Ba$_{2}$HfS$_{4}$ (space group #11), neutral hafnium on the barium site (HfBa) (6-fold site), 28 atoms per supercell, pure elements as reference
functional: r2SCAN+rVV10
formation energy E$_{f}$: 4.65 eV

CoIn6 (space group P4/mmm), neutral In vacancy (site 2 of 3), 28-atom cell, In-rich
functional: DFT (PBEsol)
formation energy E$_{f}$: 0.32 eV

LaPd6In (space group P4/mmm), neutral La vacancy, 32-atom cell, from the pure elements
functional: r2SCAN+SOC
formation energy E$_{f}$: 5.30 eV

Au$_{3}$In$_{4}$ (space group #12), neutral indium monovacancy (VIn) (6-fold site), supercell of 28 atoms, under gold-rich conditions
functional: DFT (PBEsol)
formation energy E$_{f}$: 1.29 eV

Ca$_{6}$Pd$_{2}$Ge (space group #157), neutral carbon at an interstitial site ($\mathrm{C_{i}}$), 27 atoms per supercell, pure elements as reference
functional: mBEEF
remark: doubtful: it includes the strain energy of another functional's geometry
formation energy E$_{f}$: 0.93 eV

YSc$_{5}$AlN$_{7}$ (space group #8), neutral scandium monovacancy (VSc) (site 2 of 5), 28 atoms per supercell, pure elements as reference
functional: DFT (PBEsol)
remark: doubtful
formation energy E$_{f}$: 9.82 eV

Pb$_{4}$CdS$_{5}$ (space group #71), neutral lead monovacancy (VPb) (site 2 of 2), 30 atoms per supercell, pure elements as reference
functional: hybrid DFT (HSE06)
remark: doubtful: it includes the strain energy of another functional's geometry
formation energy E$_{f}$: 2.70 eV

Hf$_{3}$Au$_{5}$ (space group #123), neutral gold monovacancy (VAu) (site 3 of 3), supercell of 32 atoms, under gold-rich conditions
functional: PET-OMat-S (machine-learned potential)
formation energy E$_{f}$: 1.46 eV

CsAg$_{3}$Se$_{2}$ (space group #12), neutral silver monovacancy (VAg) (next to 7 Ag and 3 Se), 36 atoms per supercell, pure elements as reference
functional: hybrid DFT (HSE06)
remark: doubtful: it includes the strain energy of another functional's geometry
formation energy E$_{f}$: 1.06 eV

CaMg$_{2}$PBi (space group #156), neutral bismuth on the phosphorus site (BiP), 45 atoms per supercell, pure elements as reference
functional: r2SCAN+SOC
remark: doubtful: it includes the strain energy of another functional's geometry
formation energy E$_{f}$: 1.08 eV

Na2CdSnCl6 (space group R3), neutral Na vacancy (site 2 of 2), 40-atom cell, from the pure elements
functional: N12
remark: doubtful: it includes the strain energy of another functional's geometry
formation energy E$_{f}$: 3.55 eV

Hg$_{3}$ZnSe$_{2}$Te$_{2}$ (space group #160), neutral zinc monovacancy (VZn), 32 atoms per supercell, pure elements as reference
functional: DFT (PBEsol)
formation energy E$_{f}$: 1.50 eV

CsKCd$_{2}$P$_{2}$ (space group #164), neutral cesium monovacancy (VCs), 24 atoms per supercell, pure elements as reference
functional: DFT (PBEsol)
remark: doubtful
formation energy E$_{f}$: 1.86 eV

Sc$_{4}$BBrCl$_{4}$ (space group #12), neutral boron on the chlorine site (BCl) (4-fold site), 30 atoms per supercell, pure elements as reference
functional: DFT (r2SCAN)
formation energy E$_{f}$: 5.23 eV

UPdSn (space group #194), neutral uranium monovacancy (VU), 36 atoms per supercell, pure elements as reference
functional: MACE-MPA-0 (machine-learned potential)
formation energy E$_{f}$: 1.36 eV

Hf2GaN (space group P63/mmc), neutral Ga interstitial, 32-atom cell, from the pure elements
functional: DFT (r2SCAN)
formation energy E$_{f}$: 0.54 eV

Sc$_{3}$Si$_{5}$ (space group #157), neutral silicon monovacancy (VSi) (6-fold site), supercell of 24 atoms, under scandium-rich conditions
functional: DFT (r2SCAN)
formation energy E$_{f}$: -0.44 eV

PdAl5 (space group I4/mcm), neutral Al vacancy (10-fold site), 48-atom cell, Al-rich
functional: DFT (LDA)
remark: doubtful: it includes the strain energy of another functional's geometry
formation energy E$_{f}$: 0.93 eV

Rb$_{2}$MgCl$_{2}$Br$_{2}$ (space group #139), neutral bromine monovacancy (VBr), 35 atoms per supercell, pure elements as reference
functional: SCAN+rVV10
remark: doubtful: it includes the strain energy of another functional's geometry
formation energy E$_{f}$: 4.57 eV

ordered Hf$_{0.5}$Zr$_{0.5}$Ga$_{3}$ (space group #123), neutral hafnium on the gallium site (HfGa) (next to 8 Ga and 4 Zr), 32 atoms per supercell, pure elements as reference
functional: hybrid DFT (HSE06)
remark: doubtful: it includes the strain energy of another functional's geometry
formation energy E$_{f}$: 0.05 eV

K$_{3}$NaZn$_{2}$Sn$_{2}$ (space group #6), neutral potassium monovacancy (VK) (site 2 of 3), 32 atoms per supercell, pure elements as reference
functional: DFT (PBEsol)
formation energy E$_{f}$: 1.27 eV

IrCo$_{4}$Al$_{5}$ (space group #65), neutral aluminum monovacancy (VAl) (next to 6 Al and 8 Co), 40 atoms per supercell, pure elements as reference
functional: DFT (PBEsol)
formation energy E$_{f}$: 3.37 eV

La$_{3}$Cu$_{8}$Zn (space group #156), neutral lanthanum on the copper site (LaCu) (next to 6 Cu and 6 La), 36 atoms per supercell, pure elements as reference
functional: r2SCAN+SOC
remark: doubtful: it includes the strain energy of another functional's geometry
formation energy E$_{f}$: 1.42 eV

Ti$_{4}$AgCu$_{3}$Al$_{4}$ (space group #38), neutral aluminum on the titanium site (AlTi) (next to 1 Ag, 5 Al, 6 Cu and 4 Ti), 36 atoms per supercell, pure elements as reference
functional: vdW-DF
remark: doubtful: it includes the strain energy of another functional's geometry
formation energy E$_{f}$: 0.40 eV

Ti$_{3}$Pd$_{2}$Al$_{2}$ (space group #166), neutral palladium on the titanium site (PdTi) (next to 6 Al, 4 Pd and 4 Ti), 28 atoms per supercell, pure elements as reference
functional: DFT (PBEsol)
formation energy E$_{f}$: -1.49 eV

Y8CoIn3 (space group P63mc), neutral Y interstitial, 24-atom cell, from the pure elements
functional: SCAN
remark: doubtful: it includes the strain energy of another functional's geometry
formation energy E$_{f}$: 3.42 eV

ordered GaP$_{0.75}$As$_{0.25}$ (space group #17), neutral phosphorus monovacancy (VP) (site 1 of 3), 32 atoms per supercell, pure elements as reference
functional: DFT (r2SCAN)
formation energy E$_{f}$: 3.75 eV

ZrTa$_{3}$C$_{4}$ (space group #139), neutral tantalum monovacancy (VTa) (site 1 of 2), 40 atoms per supercell, pure elements as reference
functional: DFT (PBEsol)
remark: doubtful
formation energy E$_{f}$: 5.33 eV

BaAg2GeS4 (space group I222), neutral S vacancy, 32-atom cell, from the pure elements
functional: hybrid DFT (HSE06)
remark: doubtful: it includes the strain energy of another functional's geometry
formation energy E$_{f}$: 1.85 eV

TaCuGaAl (space group #47), neutral copper on the tantalum site (CuTa), 32 atoms per supercell, pure elements as reference
functional: hybrid DFT (HSE06)
remark: doubtful: it includes the strain energy of another functional's geometry
formation energy E$_{f}$: 1.27 eV

Nb$_{4}$MoS$_{10}$ (space group #160), neutral sulfur monovacancy (VS) (site 1 of 10), 45 atoms per supercell, pure elements as reference
functional: r2SCAN+D3(BJ)
formation energy E$_{f}$: 2.56 eV

HfWO5 (space group Pm), neutral W vacancy (site 2 of 2), 28-atom cell, from the pure elements
functional: DFT (PBEsol)
remark: doubtful: the cell isn't fully relaxed
formation energy E$_{f}$: 15.79 eV